DFT results

Calculations on As1 Se5 Tb5 in C2/m with isotropic Eliashberg theory in r2SCAN yield a r2SCAN superconducting transition temperature from isotropic Eliashberg theory including any spin-orbit correction of 0.0 K.
Calculations on Sr2Mg16In in Cm (spin-orbit: if heavy) with isotropic Eliashberg theory in r2SCAN yield a r2SCAN superconducting transition temperature from isotropic Eliashberg theory including any spin-orbit correction of 0.0 K.
Calculations on Rh1 Si1 Y1 in Pnma with isotropic Eliashberg theory in r2SCAN yield a r2SCAN superconducting transition temperature from isotropic Eliashberg theory including any spin-orbit correction of 0.3 K.
With isotropic Eliashberg theory in r2SCAN, we obtain for Cu5 Ga3 Sc2 in R-3m (spin-orbit: if heavy) a r2SCAN superconducting transition temperature from isotropic Eliashberg theory including any spin-orbit correction of 0.4 K.
Calculations on Al6 Cu1 Ru5 in Immm with isotropic Eliashberg theory in r2SCAN yield a r2SCAN superconducting transition temperature from isotropic Eliashberg theory including any spin-orbit correction of 0.0 K.
Calculations on B27 YCu with isotropic Eliashberg theory in r2SCAN yield a r2SCAN superconducting transition temperature from isotropic Eliashberg theory including any spin-orbit correction of 0.2 K.
With isotropic Eliashberg theory in r2SCAN, we obtain for C2 N3 Ti8 in C2/m a r2SCAN superconducting transition temperature from isotropic Eliashberg theory including any spin-orbit correction of 0.2 K.
With isotropic Eliashberg theory in r2SCAN, we obtain for CaRu2Ge2 in I4/mmm a r2SCAN superconducting transition temperature from isotropic Eliashberg theory including any spin-orbit correction of 0.0 K.
Calculations on Sr3Nb4O12 in Im-3 with isotropic Eliashberg theory in r2SCAN yield a r2SCAN superconducting transition temperature from isotropic Eliashberg theory including any spin-orbit correction of 0.0 K.
Calculations on As3 S1 Sc4 in Cmmm with isotropic Eliashberg theory in r2SCAN yield a r2SCAN superconducting transition temperature from isotropic Eliashberg theory including any spin-orbit correction of 0.0 K.
With isotropic Eliashberg theory in r2SCAN, we obtain for N2 Tm1 Zr1 in R-3m a r2SCAN superconducting transition temperature from isotropic Eliashberg theory including any spin-orbit correction of 2.5 K.
With isotropic Eliashberg theory in r2SCAN, we obtain for In2 Ni3 S2 in R-3m a r2SCAN superconducting transition temperature from isotropic Eliashberg theory including any spin-orbit correction of 0.0 K.